Simulation summary

* Hf2CuGe2(010) surface [C2/m], 5.7 Å slab: HSE06 density of states N(E) averaged over approximately EF ± 0.2 eV 0.602 states/eV per atom
* RhBi4 [P4/nbm]: HSE06 density of states N(E) averaged over approximately EF ± 0.2 eV 0.475 states/eV per atom
* YCuSi(11-20) surface [P63/mmc], 10.2 Å slab: LDA density of states N(E) averaged over approximately EF ± 0.2 eV 0.477 states/eV per atom
* FePt2(101) surface [I4/mmm], 13.2 Å slab: rVV10 density of states N(E) averaged over approximately EF ± 0.2 eV 0.841 states/eV per atom, spin polarization near EF -19.81 %, maximum site-projected spin moment 3.019 Bohr magnetons
* V5Mo7(100) surface [C2/m], 6.5 Å slab: HSE12s density of states N(E) averaged over approximately EF ± 0.2 eV 0.918 states/eV per atom
* AuAgSn2(001) surface [P21/m], 14.1 Å slab: HSE06 (remark: doubtful) density of states N(E) averaged over approximately EF ± 0.2 eV 0.317 states/eV per atom
* Mg4PtCu(100) surface [I422], 12.8 Å slab: r²SCAN+D3(BJ)-ATM (remark: doubtful) density of states N(E) averaged over approximately EF ± 0.2 eV 0.335 states/eV per atom
* Fe2CoPd3 [P4/mmm]: vdW-DF-cx density of states N(E) averaged over approximately EF ± 0.2 eV 0.988 states/eV per atom, spin polarization near EF -73.91 %, maximum site-projected spin moment 2.936 Bohr magnetons